{"formula": "(11-20) Si₂GeSn surface", "sg": "R3m, No. 160", "case": "4.1 Å slab, dangling bonds saturated with H", "xc": "PBE", "CBM depth below vacuum [eV]": 3.0}
{"formula": "Al2PAs", "sg": "R3m", "case": "(11-20) surface, 3.9 Å film", "xc": "r²SCAN", "CBM depth below vacuum [eV]": 3.7}
{"formula": "BaFI", "case": "2D form", "xc": "PBE0@PBE", "CBM depth below vacuum [eV]": 1.8}
{"formula": "(11-20) MgZnSSe surface", "sg": "P3m1, No. 156", "case": "6.0-Å-thick slab", "xc": "LDA", "CBM depth below vacuum [eV]": 3.7}
{"formula": "(10-10) AlN surface", "case": "16.2-Å-thick slab", "xc": "HSE06@PBE", "CBM depth below vacuum [eV]": 2.5, "lab value": "AlN (P63mc): electron affinity = 1.9 eV"}
{"formula": "O1-NiO₂", "case": "2D form, 3 layers thick", "xc": "rev-vdW-DF2", "CBM depth below vacuum [eV]": 7.3}
{"formula": "(100) Pb₂SnSe₃ surface", "sg": "I4/mmm, No. 139", "case": "4.3-Å-thick slab", "xc": "LDA", "CBM depth below vacuum [eV]": 3.8}
{"formula": "(110) chalcopyrite MgGeAs₂ surface", "case": "4.2-Å-thick slab", "xc": "HSE06", "CBM depth below vacuum [eV]": 4.1}
{"formula": "(11-20) MgPbSSe surface", "sg": "R3m, No. 160", "case": "8.1-Å-thick slab", "xc": "revPBE", "CBM depth below vacuum [eV]": 3.1}
{"formula": "(100) LiCuO₂ surface", "sg": "C2/m, No. 12", "case": "5.0-Å-thick slab", "xc": "HSEsol", "remark": "doubtful: the step to a band edge, which was taken from another method's bands, may not hold here", "CBM depth below vacuum [eV]": 5.3}
{"formula": "(0001) beta-Si₃N₄ surface", "sg": "P6₃/m, No. 176", "case": "5.9-Å-thick slab", "xc": "PW91", "CBM depth below vacuum [eV]": 4.0, "lab value": "Si3N4 (amorphous): electron affinity = 2 eV"}
{"formula": "(11-20) InGaS₃ surface", "sg": "R3c, No. 161", "case": "6.4-Å-thick slab", "xc": "r2SCAN+D3(BJ)-ATM", "CBM depth below vacuum [eV]": 4.9}